Simulation summary

GGA-PBE run on ordered BiSbSe0.5Te2.5, neutral Vac_{Te} defect (site 3 of 5) in a sheet, 20 atoms/cell finished: largest local spin magnetic moment μ_spin = 0.000 Bohr magnetons
GGA-PBE run on Sn4Ge3 (C2/m) finished: minimum nearest-neighbour distance = 2.861 Å
GGA-PBE run on GaAl2P3 (I-4m2), (100) surface, 3.9 Å film finished: theoretical band-gap energy = 2.22 eV
GGA-PBE run on ordered Sn0.25Ge0.75F2 (C2, monoclinic) finished: mh* (harmonic average over directions) = 1.573 m0, Voigt–Reuss–Hill shear modulus = 5.59 GPa, E_Hill = 13.35 GPa, highest Gamma-point phonon wavenumber of the calculated cell = 513.1 cm^-1, mixing energy relative to SnF2 and GeF2 in the P41212 structure = -3.988 meV per atom, VRH Poisson's ratio = 0.194
GGA-PBE run on MgPd, (110) film, roughly 9 Å in thickness, outermost Mg sites occupied by In finished: work function Φ = 4.47 eV
GGA-PBEsol run on Ga2AlPSb2 (P3m1) finished: lattice constant a = 4.179 Å, length of lattice vector c = 10.29 Å, ρ = 4.707 g/cm^3, average nearest-neighbor distance ⟨dNN⟩ = 2.504 Å, minimum nearest-neighbour distance = 2.352 Å
GGA-PBEsol run on Co2NiSi6 (P-3m1, trigonal), In_{Si} defect (next to 1 Co and 3 Ni), with 16.7% indium finished: lattice constant a = 3.786 Å, length of lattice vector c = 10.01 Å, average distance from the dopant site to its 4 nearest neighbors = 2.578 Å, change in cell volume per atom = 9.610 %
MACE-MPA-0+D3(BJ) (machine-learned potential) run on YGa2AlN4 (Cmm2, orthorhombic) finished: E_form = -0.97 eV/atom
rVV10 run on GeBi3SbTe7 (P3m1, trigonal), neutral O_{i} defect, 36 atoms/cell finished: maximum host-atom displacement = 0.450 Å
r²SCAN+D4 run on AlN (aluminum nitride), (11-20) slab, 7.8 Å thick finished: electron affinity (EA) = 2.51 eV [observed: AlN (P63mc): electron affinity = 1.9 eV]
MACE-MPA-0 (machine-learned potential) run on ordered SrHf0.5Zr0.5SO2 (I4/m, tetragonal) finished: volume = 17.1 Å^3/atom
r²SCAN run on Zr3O (P6322, hexagonal), neutral O_{i} defect, 24-atom supercell, Zr-rich conditions (remark: doubtful: it includes the strain energy of another functional's geometry) finished: formation energy = 0.36 eV
r²SCAN+rVV10 run on BiSb3Se3Te3 (Pm, monoclinic), neutral Vac_{Te} defect (next to 1 Bi and 2 Sb), 40 atoms/cell finished: theoretical widest gap in the density of states around EF = 0.328 eV, theoretical energy of the lowest unoccupied state relative to the highest occupied state = 0.328 eV
PBEsol+D3(BJ) run on ordered In0.4Ga0.6Sb (Cm, monoclinic), neutral Vac_{In} defect (site 2 of 2), 30 atoms/cell (remark: doubtful: the moment doesn't fit the electron count, so bands are partly filled on this k-mesh) finished: net spin magnetic moment per cell = 0.541 Bohr magnetons, largest local spin magnetic moment μ_spin = 0.094 Bohr magnetons
GGA-PBEsol run on ordered Na0.75Li0.25H (Pm-3m, cubic) finished: average electron effective mass = 0.63 m0
GGA-PBEsol run on Sc4IrCuZn2 (R-3m, rhombohedral) (remark: doubtful: the average over energy may be far from the value at the Fermi level itself, and can even change the other way) finished: density of states N(E) averaged over approximately EF ± 0.4 eV = 0.659 states/eV per atom
vdW-DF-C09 run on Zr2NiZnAl2(0 1 0) slab (C2/m, monoclinic), 3.8 Å thick (remark: doubtful: it includes the strain energy of another functional's geometry) finished: surface formation energy = 2.09 J/m2
PET-MAD-S 1.6 (machine-learned potential) run on ThCr2Si2-type BaRu2As2 (I4/mmm, tetragonal) finished: volume = 21.5 Å^3/atom
PET-OMat-S (machine-learned potential) run on Fe2CoNi3O8 (R-3m, rhombohedral) (remark: doubtful: the cell and its end members may not have kept one structure) finished: mixing energy relative to FeNi2O4 and FeCo2O4 in the Fd-3m structure = -35.44 meV per atom
DFT-LDA run on WP (tungsten phosphide) (P-6m2, hexagonal), (11-20) slab, 9.6 Å thick (remark: doubtful: it includes the strain energy of another functional's geometry) finished: surface formation energy = 2.82 J/m2
rev-vdW-DF2 run on CrAsBr (P3m1, trigonal), sheet, 4 ML finished: average nearest-neighbor distance ⟨dNN⟩ = 2.480 Å, separation of the outermost nuclei along the surface normal = 19.96 Å, mean layer spacing = 5.731 Å
MS2 run on ordered Mg0.5Zn0.5HfO3 (R3, rhombohedral), neutral Vac_{Hf} defect (site 1 of 2), 40 atoms/cell finished: net spin magnetic moment per cell = 4 Bohr magnetons, largest local spin magnetic moment μ_spin = 0.604 Bohr magnetons
r²SCAN run on NbC (P63/mmc) finished: density of states N(E) averaged over approximately EF ± 0.4 eV = 0.450 states/eV per atom
r²SCAN run on Ta2NbCN2 (Amm2, orthorhombic) (remark: doubtful: the average over energy may be far from the value at the Fermi level itself, and can even change the other way) finished: density of states N(E) averaged over approximately EF ± 0.4 eV = 0.224 states/eV per atom